We ran r2SCAN on orthorhombic DyZn2 intermetallic (Imma) and found that its spectral reflectance R(λ) at 450 nm is 43 %, its spectral reflectance R(λ) at 550 nm is 54 %, its spectral reflectance R(λ) at 633 nm is 57 % and its spectral reflectance R(λ) at 650 nm is 58 %.

We ran r2SCAN+rVV10 on monoclinic RhTe2S6 (C2/m) and found that its spectral reflectance R(λ) at 450 nm is 41 %, its spectral reflectance R(λ) at 550 nm is 38 %, its spectral reflectance R(λ) at 633 nm is 37 % and its spectral reflectance R(λ) at 650 nm is 36 %.

We ran r2SCAN on monoclinic Mg3RhIn intermetallic (C2/m) and found that its spectral reflectance R(λ) at 450 nm is 58 %, its spectral reflectance R(λ) at 550 nm is 55 %, its spectral reflectance R(λ) at 633 nm is 54 % and its spectral reflectance R(λ) at 650 nm is 54 %.

We ran r2SCAN on tetragonal Hf2Pd intermetallic (I4/mmm) and found that its spectral reflectance R(λ) at 450 nm is 54 %, its spectral reflectance R(λ) at 550 nm is 55 %, its spectral reflectance R(λ) at 633 nm is 63 % and its spectral reflectance R(λ) at 650 nm is 62 %.

When Rh2Ga3 (P-3m1) is calculated with r2SCAN, the spectral reflectance R(λ) at 450 nm is 42 %, the spectral reflectance R(λ) at 550 nm is 52 %, the spectral reflectance R(λ) at 633 nm is 50 % and the spectral reflectance R(λ) at 650 nm is 48 %.

We ran r2SCAN on tetragonal Ni2AgIn2 intermetallic (P4/mbm) and found that its spectral reflectance R(λ) at 450 nm is 49 %, its spectral reflectance R(λ) at 550 nm is 55 %, its spectral reflectance R(λ) at 633 nm is 54 % and its spectral reflectance R(λ) at 650 nm is 54 %.

When monoclinic Mg2Pd3Au2 intermetallic (C2/m) is calculated with r2SCAN, the spectral reflectance R(λ) at 450 nm is 53 %, the spectral reflectance R(λ) at 550 nm is 54 %, the spectral reflectance R(λ) at 633 nm is 57 % and the spectral reflectance R(λ) at 650 nm is 58 %.

We ran r2SCAN on Cu3Au2 (C2/m) and found that its spectral reflectance R(λ) at 450 nm is 53 %, its spectral reflectance R(λ) at 550 nm is 63 %, its spectral reflectance R(λ) at 633 nm is 69 % and its spectral reflectance R(λ) at 650 nm is 70 %.

We ran r2SCAN on Lu2AlSi2 (Immm) and found that its spectral reflectance R(λ) at 450 nm is 50 %, its spectral reflectance R(λ) at 550 nm is 50 %, its spectral reflectance R(λ) at 633 nm is 52 % and its spectral reflectance R(λ) at 650 nm is 52 %.

When hexagonal YCuGa intermetallic (P-6m2) is calculated with r2SCAN, the spectral reflectance R(λ) at 450 nm is 33 %, the spectral reflectance R(λ) at 550 nm is 57 %, the spectral reflectance R(λ) at 633 nm is 60 % and the spectral reflectance R(λ) at 650 nm is 60 %.

We ran r2SCAN on Ca3PtAl3Si2 (P-62m) and found that its spectral reflectance R(λ) at 450 nm is 42 %, its spectral reflectance R(λ) at 550 nm is 53 %, its spectral reflectance R(λ) at 633 nm is 51 % and its spectral reflectance R(λ) at 650 nm is 50 %.

When BaMgAgAl (R3m) is calculated with r2SCAN, the spectral reflectance R(λ) at 450 nm is 42 %, the spectral reflectance R(λ) at 550 nm is 42 %, the spectral reflectance R(λ) at 633 nm is 58 % and the spectral reflectance R(λ) at 650 nm is 58 %.